Simulation summary

## Zr₂CoSi₂ (space group Immm, orthorhombic)
r²SCAN+rVV10 results
mean atomic volume: 15.7 Å³/atom

## AlLaPtAu (space group R3m)
DFT-LDA results
density of electronic states g(E) within roughly 0.2 eV on either side of the Fermi level: 0.601 states/eV per atom
mean Fermi speed: 5.483 10⁵ m/s

## Nb4Mo3Ru (space group Pmmm)
r2SCAN meta-GGA results
mean atomic volume: 16.4 Å³/atom

## CaMg2H6 (space group P4/mmm), +1.6% biaxial strain in the (110) plane
DD-RSH-CAM results
computed smallest valence-to-conduction band gap at the same k-point: 4.616 eV